Simulation summary

| Compound | Symmetry | Case | Method | Remark | Result |
|---|---|---|---|---|---|
| Hf1 Ni1 Ru1 Si2 | I-4m2 | neutral antisite Hf on the Ru sublattice (HfRu), 25-atom host supercell | DFT (LDA) | - | N(E) within ~0.4 eV of E_F 0.498 states/eV per atom |
| Cl1 Co1 F1 | P21/m | 2D slab, 2L | sX-LDA | - | maximum site-projected spin moment 2.828 Bohr magnetons |
| SrVNiAs2 | I-4m2 | neutral Ni vacancy, 25-atom cell, from the pure elements | r2SCAN+rVV10 | doubtful: it includes the strain energy of another functional's geometry | formation energy E_f 1.11 eV |
| Mg1 S4 Se1 Zn4 (100) | Imm2 | film 3.9 angstroms in thickness | hybrid DFT (HSE06) | - | ionization energy 6.59 eV |
| Cu1 Pt1 Zr4 | - | (100) slab, about 10 Å thick, with titanium in place of the outermost zirconium | hybrid DFT (HSE06) | - | work function φ 3.62 eV |
| Fe1 Mn4 Ni5 (110) | C2/m | film 7.7 angstroms in thickness | DFT (PBEsol) | - | surface energy per unit area 2.21 J/m^2 |
| Mg3 O14 P2 Pb3 Te1 | P321 | substitutional N impurity at the O site (NO) (site 3 of 3), substituted fraction x = 1/28 | DFT (r2SCAN) | - | substitutional energy 5.05 eV |
| H2 Hf1 Se1 | R3m | neutral H monovacancy (VH) (site 2 of 2), 32-atom supercell, referenced to the pure elements | hybrid DFT (HSE06) | doubtful: it includes the strain energy of another functional's geometry | formation energy E_f 0.56 eV |
| Ba6 Ir1 Pt1 | R-3 | - | TASK | - | N(E) within ~0.2 eV of E_F 0.895 states/eV per atom |
| Au3 La1 Sr1 (001) | Cmcm | film 4.6 angstroms in thickness | hybrid DFT (HSE06) | - | N(E) within ~0.2 eV of E_F 0.517 states/eV per atom |
| Cd1 N6 Ta2 Zn3 | C2 | - | DFT (PBEsol) | - | static dielectric constant 24.2 |
| Fe1 Pd2 Zn1 | P4/mmm | - | HSE12s | - | magnetization M 0.92 μB/atom |
| C3 Nb2 Ta4 | P3m1 | substitutional N impurity at the C site (NC) (site 1 of 3), substituted fraction x = 1/12 | DFT (PBEsol) | - | substitutional energy -1.05 eV |
| Al2 Ca1 Pt3 | P6/mmm | substitutional Sc impurity at the Ca site (ScCa), 16.7% Sc-doped | DFT (r2SCAN) | - | N(E) within ~0.4 eV of E_F 0.298 states/eV per atom |
| Ge4 Ta3 Zr2 (100) | P21/c | film 13.0 angstroms in thickness | r2SCAN+SOC | doubtful: it includes the strain energy of another functional's geometry | surface energy per unit area 1.68 J/m^2 |
| Al1 Ga2 N4 Sc1 | Cmmm | substitutional Ge impurity at the Ga site (GeGa), substituted fraction x = 1/8 | DFT (PBEsol) | - | substitutional energy 1.12 eV |